{"formula": "Ti at the Σ5 symmetric tilt GB in bcc W with boundary plane (210) and tilt axis [001]", "case": "substituting for W, 1.11 solute atoms per nm²", "xc": "PBEsol + Landauer transport", "remark": "the same calculation in r2SCAN missed its lab check on pure metals' clean boundaries; may not be converged", "additional specific resistance due to the solute [fΩ m²]": 0.050, "resistance-area product [fΩ m²]": 1.38, "1 − T̄ (T̄ = mean electron transmission probability) [%]": 56.4, "Landauer conductance per unit area [×10¹⁵ S/m²]": 0.4074}
{"formula": "Σ3 (111) symmetric tilt grain boundary about the [1-10] axis in CsCl-type RuAl, with Mo substituting for Al", "case": "6.49 solute atoms per nm²", "xc": "PBEsol + Landauer transport", "remark": "the same calculation in r2SCAN missed its lab check on pure metals' clean boundaries; the solute hardly binds there; the solute's site lies off the boundary plane; may not be converged", "additional specific resistance due to the solute [fΩ m²]": 0.86, "resistance-area product [fΩ m²]": 2.36, "1 − T̄ (T̄ = mean electron transmission probability) [%]": 76.6, "Landauer conductance per unit area [×10¹⁵ S/m²]": 0.3248}
{"formula": "Σ9(221)[1-10] STGB in CsCl-type NiAl with Mn substituted for Al", "case": "4.06 solute atoms per nm²", "xc": "r²SCAN + Landauer transport", "remark": "this method missed its lab check on pure metals' clean boundaries; a lower structure may exist; the functionals differ widely on the added resistance; what a magnetic solute adds depends strongly on the functional; may not be converged", "additional specific resistance due to the solute [fΩ m²]": 0.080, "resistance-area product [fΩ m²]": 1.19, "1 − T̄ (T̄ = mean electron transmission probability) [%]": 55.8, "Landauer conductance per unit area [×10¹⁵ S/m²]": 0.4685}
{"formula": "Mg at the Σ3 (111)[1-10] symmetric tilt grain boundary (coherent twin) in fcc Al", "case": "substituting for Al, 2.89 solute atoms per nm²", "xc": "LAK + Landauer transport", "remark": "the same calculation in r2SCAN missed its lab check on pure metals' clean boundaries; the solute hardly binds there; the solute's site lies off the boundary plane; may not be converged", "additional specific resistance due to the solute [fΩ m²]": 0.020, "resistance-area product [fΩ m²]": 0.154, "1 − T̄ (T̄ = mean electron transmission probability) [%]": 17.4, "Landauer conductance per unit area [×10¹⁵ S/m²]": 1.133}
{"formula": "Mo at the Σ3 (112)[1-10] symmetric tilt grain boundary in fcc Ir", "case": "substituting for Ir, 2.76 solute atoms per nm²", "xc": "PBEsol + Landauer transport", "remark": "the same calculation in r2SCAN missed its lab check on pure metals' clean boundaries; the solute hardly binds there; the solute's site lies off the boundary plane; may not be converged", "additional specific resistance due to the solute [fΩ m²]": 0.070, "resistance-area product [fΩ m²]": 0.633, "1 − T̄ (T̄ = mean electron transmission probability) [%]": 56.0, "Landauer conductance per unit area [×10¹⁵ S/m²]": 0.8850}
{"formula": "W-decorated Σ7(321)/[-111] STGB in fcc-Rh", "case": "substituting for Rh, 3.7 solute atoms per nm²", "xc": "PBEsol + Landauer transport", "remark": "the same calculation in r2SCAN missed its lab check on pure metals' clean boundaries; the solute hardly binds there; the solute's site lies off the boundary plane; may not be converged", "additional specific resistance due to the solute [fΩ m²]": 0.174, "resistance-area product [fΩ m²]": 0.681, "1 − T̄ (T̄ = mean electron transmission probability) [%]": 61.0, "Landauer conductance per unit area [×10¹⁵ S/m²]": 0.8957}
{"formula": "substitutional Zn (Ni site) at the (011) twin boundary of NiSi in the MnP structure", "case": "1.51 solute atoms per nm²", "xc": "r²SCAN + Landauer transport", "remark": "this method missed its lab check on pure metals' clean boundaries; may not be converged", "additional specific resistance due to the solute [fΩ m²]": -0.1, "resistance-area product [fΩ m²]": 1.74, "1 − T̄ (T̄ = mean electron transmission probability) [%]": 49.5, "Landauer conductance per unit area [×10¹⁵ S/m²]": 0.2842}
{"formula": "Ni-decorated Σ7(321)/[-111] STGB in fcc-Cu", "case": "substituting for Cu, 4.18 solute atoms per nm²", "xc": "LAK + Landauer transport", "remark": "the same calculation in r2SCAN missed its lab check on pure metals' clean boundaries; the solute hardly binds there; the solute's site lies off the boundary plane; may not be converged", "additional specific resistance due to the solute [fΩ m²]": 0.068, "resistance-area product [fΩ m²]": 0.230, "1 − T̄ (T̄ = mean electron transmission probability) [%]": 20.8, "Landauer conductance per unit area [×10¹⁵ S/m²]": 0.9050}
{"formula": "Si substituting for Al at the Σ5 (310)[001] symmetric tilt grain boundary in θ-CuAl2", "case": "2.2 solute atoms per nm²", "xc": "LAK + Landauer transport", "remark": "the same calculation in r2SCAN missed its lab check on pure metals' clean boundaries; may include another fault beside the boundary; may not be converged", "additional specific resistance due to the solute [fΩ m²]": 0.064, "resistance-area product [fΩ m²]": 0.588, "1 − T̄ (T̄ = mean electron transmission probability) [%]": 34.8, "Landauer conductance per unit area [×10¹⁵ S/m²]": 0.5929}
{"formula": "Ag-decorated bcc Mo Σ11(113)[1-10] symmetric tilt GB", "case": "substituting for Mo, 3.04 solute atoms per nm²", "xc": "LAK + Landauer transport", "remark": "the same calculation in r2SCAN missed its lab check on pure metals' clean boundaries; may not be converged", "additional specific resistance due to the solute [fΩ m²]": 0.266, "resistance-area product [fΩ m²]": 1.18, "1 − T̄ (T̄ = mean electron transmission probability) [%]": 58.0, "Landauer conductance per unit area [×10¹⁵ S/m²]": 0.4934}
{"formula": "Ru_Si at the Σ9 (221)[1-10] STGB in fluorite-type CoSi2", "case": "2.36 solute atoms per nm²", "xc": "PBEsol + Landauer transport", "remark": "the same calculation in r2SCAN missed its lab check on pure metals' clean boundaries; may not be converged", "additional specific resistance due to the solute [fΩ m²]": 0.7, "resistance-area product [fΩ m²]": 2.60, "1 − T̄ (T̄ = mean electron transmission probability) [%]": 68.0, "Landauer conductance per unit area [×10¹⁵ S/m²]": 0.2619}
{"formula": "Sn at the (21-31) twin boundary in hcp Ru", "case": "substituting for Ru, 3.21 solute atoms per nm²", "xc": "r²SCAN + Landauer transport", "remark": "this method missed its lab check on pure metals' clean boundaries; may not be converged", "additional specific resistance due to the solute [fΩ m²]": 0.131, "resistance-area product [fΩ m²]": 0.898, "1 − T̄ (T̄ = mean electron transmission probability) [%]": 57.6, "Landauer conductance per unit area [×10¹⁵ S/m²]": 0.6416}